First-principles data

At the HSE06 on r²SCAN geometries level, an O atom (bonded to 2 In and 1 Ga; 2.74 Å from the defect) at an O vacancy holding one H (charge +1; as H on metal; the missing O was bonded to 2 In and 1 Ga; nearest metals In at 1.9 Å, In at 2.1 Å, Ga at 2.8 Å, Zn at 3.3 Å and Ga at 3.4 Å) in amorphous indium gallium zinc oxide with an atomic ratio of In:Ga:Zn = 1:3:2 (remark: such values missed their lab check; a learned potential made the glass) shows a quadrupole coupling C_Q of ¹⁷O of 3.10 MHz.
According to r²SCAN, an O atom (bonded to 1 In, 1 Ga and 1 Zn; 3.22 Å from the defect) at an O vacancy (charge +2; the missing O was bonded to 3 In; nearest metals In at 2.3 Å, In at 2.4 Å, In at 2.5 Å, Zn at 3.2 Å and In at 3.4 Å) in amorphous indium gallium zinc oxide with an atomic ratio of In:Ga:Zn = 2:1:2 (remark: such values missed their lab check; a learned potential made the glass; includes a lasting rearrangement of the glass) has a quadrupole coupling C_Q of ¹⁷O of 5.16 MHz and a field-gradient asymmetry η of 0.22.
At the LAK on r²SCAN geometries level, an O atom (bonded to 1 Ga and 3 Zn; 3.70 Å from the defect) at interstitial H (charge -1; as a hydroxyl; nearest metals Zn at 2.5 Å, Zn at 2.7 Å, Zn at 2.8 Å, Zn at 2.8 Å and Ga at 3.0 Å) in amorphous indium gallium zinc oxide with an atomic ratio of In:Ga:Zn = 1:1:4 (remark: such values missed their lab check; a learned potential made the glass; metals trap two of the electrons, and in HSE06 such forms are almost never as stable as charge +1) shows a quadrupole coupling C_Q of ¹⁷O of -2.59 MHz.
According to LAK on r²SCAN geometries, an O atom (neighbours Ga at 1.88 Å (which has 4 O), Ga at 2.01 Å (5 O), In at 2.16 Å (5 O), In at 2.45 Å (5 O); 1.63 Å from the defect) at an O vacancy (charge +2; the missing O was bonded to 2 In and 1 Ga; nearest metals In at 2.1 Å, Ga at 2.2 Å, In at 2.5 Å, In at 2.9 Å and In at 3.1 Å) in amorphous In-Ga oxide (In:Ga = 1:2) (remark: such values missed their lab check; a learned potential made the glass; includes a lasting rearrangement of the glass) has a quadrupole coupling C_Q of ¹⁷O of 2.59 MHz and a field-gradient asymmetry η of 0.18.
At the LAK on r²SCAN geometries level, an O atom (bonded to 1 In, 1 Ga and 2 Zn; to 1 In, 1 Ga and 1 Zn without the defect; 2.16 Å from the defect) at an O vacancy (charge +2; the missing O was bonded to 4 Zn; nearest metals Zn at 2.0 Å, Zn at 2.1 Å, Zn at 2.1 Å, Zn at 2.3 Å and Ga at 3.3 Å) in amorphous indium gallium zinc oxide with an atomic ratio of In:Ga:Zn = 5:1:6 (remark: such values missed their lab check; a learned potential made the glass) shows a quadrupole coupling C_Q of ¹⁷O of 3.74 MHz.
According to LAK on r²SCAN geometries, an O atom (bonded to 2 In and 1 Zn; 2.90 Å from the defect) at an O vacancy holding one H (charge -1; as H on metal; the missing O was bonded to 4 In; nearest metals In at 1.7 Å, In at 1.8 Å, In at 2.2 Å, In at 2.4 Å and Zn at 3.2 Å) in amorphous indium gallium zinc oxide with an atomic ratio of In:Ga:Zn = 5:1:3 (remark: such values missed their lab check; a learned potential made the glass; it may ionize in a larger cell; metals trap two of the electrons, and in HSE06 such forms are almost never as stable as charge +1; the sign means little, as η is near 1) has a quadrupole coupling C_Q of ¹⁷O of 4.27 MHz.
According to r²SCAN, an O atom (bonded to 1 Ga and 3 Zn; 3.74 Å from the defect) at interstitial H (charge -1; as H on metal; nearest metals Zn at 1.6 Å, Zn at 1.8 Å, Ga at 3.1 Å, Ga at 3.1 Å and Zn at 3.3 Å) in amorphous Ga-Zn oxide (Ga:Zn = 1:1) (remark: such values missed their lab check; a learned potential made the glass; usually not the lowest form at this charge) has a quadrupole coupling C_Q of ¹⁷O of -2.16 MHz and a field-gradient asymmetry η of 0.25.
At the r²SCAN with semicore states level, an O atom (bonded to 2 Ga and 1 Zn at 1.85 to 1.98 Å) in amorphous In-Ga-Zn oxide (In:Ga:Zn = 2:3:1) (defect-free, quenched sample 4) (remark: such values missed their lab check; a learned potential made the glass) shows a quadrupole coupling C_Q of ¹⁷O of 5.73 MHz.
According to LAK on r²SCAN geometries, an O atom (bonded to 2 In and 2 Ga at 1.89 to 2.55 Å) in amorphous indium gallium zinc oxide with an atomic ratio of In:Ga:Zn = 1:4:1 (quenched, defect-free, sample ID 3) (remark: such values missed their lab check; a learned potential made the glass) has a quadrupole coupling C_Q of ¹⁷O of -3.12 MHz.
At the r²SCAN level, an O atom (bonded to 1 In and 2 Zn; to 1 In and 3 Zn without the defect; 2.26 Å from the defect) at an O vacancy holding one H (charge +1; as H on metal; the missing O was bonded to 1 In and 3 Zn; nearest metals Zn at 2.1 Å, Zn at 2.2 Å, Zn at 2.4 Å, In at 2.4 Å and Zn at 3.1 Å) in indium zinc oxide (amorphous, 1 In per 5 Zn) (remark: such values missed their lab check; a learned potential made the glass) shows a quadrupole coupling C_Q of ¹⁷O of -3.76 MHz and a field-gradient asymmetry η of 0.61.
According to LAK on r²SCAN geometries, an O atom (bonded to 3 In and 1 Ga; to 3 In without the defect; 3.74 Å from the defect) at an O vacancy holding one H (charge +1; as H on metal; the missing O was bonded to 2 In and 2 Ga; nearest metals In at 1.9 Å, Ga at 2.0 Å, In at 2.1 Å, Ga at 2.9 Å and Ga at 3.6 Å) in indium gallium oxide (amorphous, 2 In per 1 Ga) (remark: such values missed their lab check; a learned potential made the glass; includes a lasting rearrangement of the glass) has a quadrupole coupling C_Q of ¹⁷O of 1.51 MHz.
At the r²SCAN level, an O atom (bonded to 5 In; to 4 In without the defect; 3.37 Å from the defect) at interstitial H (charge +1; as a hydroxyl; nearest metals In at 2.6 Å, In at 2.7 Å, In at 3.0 Å, In at 3.1 Å and In at 3.1 Å) in indium zinc oxide (amorphous, 2 In per 1 Zn) (remark: such values missed their lab check; a learned potential made the glass; includes a lasting rearrangement of the glass) shows a quadrupole coupling C_Q of ¹⁷O of 1.12 MHz and a field-gradient asymmetry η of 0.72.
At the r²SCAN level, an O atom (bonded to 1 In, 2 Ga and 1 Zn; 3.68 Å from the defect) at an O vacancy with one H 3.6 Å away (charge -1; as H on metal; the missing O was bonded to 2 In and 1 Zn; the metals nearest to the vacant site are In at 1.6 Å, In at 2.1 Å, In at 2.2 Å, Zn at 2.6 Å and Zn at 3.1 Å) in amorphous indium gallium zinc oxide with an atomic ratio of In:Ga:Zn = 3:1:1 (remark: such values missed their lab check; a learned potential made the glass; it may ionize in a larger cell; metals trap two of the electrons, and in HSE06 such forms are almost never as stable as charge +1) shows a quadrupole coupling C_Q of ¹⁷O of -2.50 MHz and a field-gradient asymmetry η of 0.41.
According to LAK on r²SCAN geometries, an O atom (bonded to 2 In and 2 Ga; 3.32 Å from the defect) at an O vacancy holding one H (charge -1; as H on metal; the missing O was bonded to 1 In and 2 Ga; nearest metals Ga at 1.6 Å, In at 1.7 Å, Ga at 2.2 Å, Ga at 3.3 Å and In at 3.4 Å) in indium gallium oxide (amorphous, 1 In per 5 Ga) (remark: such values missed their lab check; a learned potential made the glass; metals trap two of the electrons, and in HSE06 such forms are almost never as stable as charge +1; includes a lasting rearrangement of the glass) has a quadrupole coupling C_Q of ¹⁷O of 2.34 MHz.
According to LAK on r²SCAN geometries, an O atom (bonded to 3 In and 1 Zn; 3.67 Å from the defect) at an O vacancy with one H 3.3 Å away (charge -1; as H on metal; the missing O was bonded to 3 In and 1 Zn; the metals nearest to the vacant site are In at 1.7 Å, In at 2.1 Å, In at 2.5 Å, In at 2.7 Å and Zn at 3.7 Å) in amorphous indium gallium zinc oxide with an atomic ratio of In:Ga:Zn = 3:1:2 (remark: such values missed their lab check; a learned potential made the glass; it may ionize in a larger cell; metals trap two of the electrons, and in HSE06 such forms are almost never as stable as charge +1) has a quadrupole coupling C_Q of ¹⁷O of -2.57 MHz.
According to HSE06 on r²SCAN geometries, an O atom (of a hydroxyl; neighbours In at 2.08 Å (which has 3 O), In at 2.21 Å (6 O), In at 2.43 Å (5 O); H at 1.017 Å; 1.02 Å from the defect) at interstitial H (charge -1; as a hydroxyl; nearest metals In at 2.6 Å, In at 2.6 Å, In at 2.7 Å, In at 2.8 Å and In at 3.1 Å) in amorphous indium gallium zinc oxide with an atomic ratio of In:Ga:Zn = 10:1:1 (remark: such values missed their lab check; a learned potential made the glass; it may ionize in a larger cell; metals trap two of the electrons, and in HSE06 such forms are almost never as stable as charge +1) has a quadrupole coupling C_Q of ¹⁷O of -3.98 MHz and a field-gradient asymmetry η of 0.40.
At the r²SCAN level, an O atom (bonded to 2 Ga and 2 Zn; to 1 Ga and 2 Zn without the defect; 3.11 Å from the defect) at an O vacancy with one H 2.8 Å away (charge -1; as H on metal; the missing O was bonded to 1 Ga and 2 Zn; the metals nearest to the vacant site are Zn at 1.5 Å, Ga at 1.6 Å, Zn at 1.9 Å, Zn at 3.2 Å and Zn at 3.5 Å) in gallium zinc oxide (amorphous, 1 Ga per 5 Zn) (remark: such values missed their lab check; a learned potential made the glass; metals trap two of the electrons, and in HSE06 such forms are almost never as stable as charge +1) shows a quadrupole coupling C_Q of ¹⁷O of 2.18 MHz and a field-gradient asymmetry η of 0.76.
According to r²SCAN with semicore states, an O atom (bonded to 2 In and 2 Ga at 1.84 to 2.26 Å) in amorphous indium gallium zinc oxide with an atomic ratio of In:Ga:Zn = 3:2:1 (quenched, defect-free, sample ID 3) (remark: such values missed their lab check; a learned potential made the glass) has a quadrupole coupling C_Q of ¹⁷O of -2.13 MHz.
At the r²SCAN level, an O atom (bonded to 1 In and 2 Ga; 3.61 Å from the defect) at an O vacancy holding one H (charge +1; as H on metal; the missing O was bonded to 1 In and 2 Ga; nearest metals Ga at 1.9 Å, In at 2.2 Å, Ga at 2.4 Å, Ga at 2.9 Å and Ga at 3.5 Å) in indium gallium oxide (amorphous, 1 In per 1 Ga) (remark: such values missed their lab check; a learned potential made the glass) shows a quadrupole coupling C_Q of ¹⁷O of 5.08 MHz and a field-gradient asymmetry η of 0.33.
According to r²SCAN, an O atom (bonded to 1 Ga and 2 Zn; 1.49 Å from the defect) at interstitial H (charge -1; as a hydroxyl; nearest metals Zn at 2.5 Å, Zn at 2.6 Å, Zn at 2.6 Å, Ga at 2.7 Å and In at 2.7 Å) in amorphous In-Ga-Zn oxide (In:Ga:Zn = 2:1:3) (remark: such values missed their lab check; a learned potential made the glass; it may ionize in a larger cell; metals trap two of the electrons, and in HSE06 such forms are almost never as stable as charge +1; the sign means little, as η is near 1) has a quadrupole coupling C_Q of ¹⁷O of 3.14 MHz and a field-gradient asymmetry η of 1.
At the r²SCAN level, an O atom (bonded to 3 In and 1 Zn; 3.04 Å from the defect) at interstitial H (charge -1; as H on metal; nearest metals In at 1.7 Å, In at 1.8 Å, In at 2.7 Å, Zn at 3.4 Å and Zn at 3.6 Å) in indium zinc oxide (amorphous, 5 In per 1 Zn) (remark: such values missed their lab check; a learned potential made the glass; usually not the lowest form at this charge) shows a quadrupole coupling C_Q of ¹⁷O of -2.42 MHz and a field-gradient asymmetry η of 0.85.
According to r²SCAN, an O atom (bonded to 2 Ga and 1 Zn; 3.96 Å from the defect) at interstitial H (charge +1; as a hydroxyl; nearest metals Ga at 2.5 Å, Ga at 2.6 Å, Ga at 2.7 Å, Zn at 2.9 Å and Ga at 2.9 Å) in gallium zinc oxide (amorphous, 2 Ga per 1 Zn) (remark: such values missed their lab check; a learned potential made the glass; includes a lasting rearrangement of the glass) has a quadrupole coupling C_Q of ¹⁷O of 4.63 MHz and a field-gradient asymmetry η of 0.31.
At the r²SCAN level, an O atom (bonded to 3 In and 1 Ga; 3.43 Å from the defect) at an O vacancy holding two H (charge 0; as two H on metals; the missing O was bonded to 3 In and 1 Ga; nearest metals Ga at 2.1 Å, In at 2.2 Å, In at 2.2 Å, In at 2.3 Å and In at 3.6 Å) in amorphous In-Ga oxide (In:Ga = 3:1) (remark: such values missed their lab check; a learned potential made the glass) shows a quadrupole coupling C_Q of ¹⁷O of -2.35 MHz and a field-gradient asymmetry η of 0.82.
At the LAK on r²SCAN geometries level, an O atom (bonded to 3 Ga; 3.98 Å from the defect) at interstitial H (charge -1; as H on metal; nearest metals Ga at 1.5 Å, Ga at 2.4 Å, Ga at 3.1 Å, Ga at 3.2 Å and Ga at 3.3 Å) in amorphous Ga2O3 (remark: such values missed their lab check; a learned potential made the glass; usually not the lowest form at this charge) shows a quadrupole coupling C_Q of ¹⁷O of 5.16 MHz.